Calculated properties

## C7H8N4O (P21)
rVV10 results
remark: without LO-TO splitting
maximum zone-center phonon frequency (no LO-TO splitting): 3181 cm⁻¹

## Y2AsSb (P3m1)
AM05 results
remark: doubtful: it includes the strain energy of another functional's geometry
ΔE$_{f}$: -1.3 eV/atom

## Ru$_{2}$Co$_{11}$NiZn$_{2}$ (I4/mmm), -1% (001) biaxial strain
SOGGA11 results
net spin moment: 0.6 μB/atom

## RbKNaAs (P6$_{3}$mc)
SevenNet-l3i5 (machine-learned potential) results
elastic constant C$_{44}$: 8.91 GPa
Poisson's ratio from the Hill-averaged bulk and shear moduli: 0.266
polycrystalline P-wave velocity: 3.063 km s⁻¹
transverse sound velocity v$_{t}$ of the polycrystalline aggregate: 1.729 km s⁻¹
θ$_{D}$^el: 174.4 K

## Co$_{3}$Ni (R$\bar{3}$m)
PBEsol results
length of lattice vector a: 2.447 Å
lattice parameter c: 24.05 Å
theoretical density: 9.404 g/cm^3
mean distance to the closest neighbouring atom: 2.444 Å
distance from cobalt to the closest atom in its first coordination shell: 2.443 Å
distance from cobalt to the furthest atom in its first coordination sphere: 2.461 Å

## Mo3VS2Se6 (Pm), +2.4% biaxial strain in the (001) plane
vdW-DF-C09 results
mean density of states in a window of roughly ±0.4 eV centred on E$_{F}$: 0.332 states/eV per atom

## CaSnCl$_{6}$ (R$\bar{3}$)
r2SCAN results
ΔE$_{f}$: -1.7 eV/atom

## ZrRuCoGa (F$\bar{4}$3m)
PBEsol results
length of lattice vector a: 6.109 Å
theoretical density: 9.351 g/cm^3
mean distance to the closest neighbouring atom: 2.645 Å